Simulation summary

Task: estimate the transition-state theory on optB88-vdW//r2SCAN+rVV10 result for H2O adsorbed on a full inhibitor layer of benzotriazole (bound by benzotriazole + OH* → C6H4N3* + H2O; 4.2 per nm²) on amorphous HfO2 with 6.7 OH/nm² (surface cell area 1.19 nm², p = 10 Pa) (remark: r2SCAN+rVV10 missed its lab check on layers' densities and losses; one patch of a glass that a learned potential made).
Answer: log10 θ_eq of the intact molecule at 250 °C, neglecting reactions -3.2

Task: estimate the transition-state theory on rev-vdW-DF2//r2SCAN+rVV10 result for tricarbonyl(trimethylenemethane)ruthenium adsorbed on a full inhibitor layer of iodoethane (bound by EtI → C2H5* + I*; 1.7 per nm²) on clean (100)-oriented TiN surface (surface cell area 1.78 nm², p = 10 Pa) (remark: not checked against measurements; its electronic state is in doubt; with estimated vibrations).
Answer: log10 θ_eq of the intact molecule at 250 °C, neglecting reactions -4.8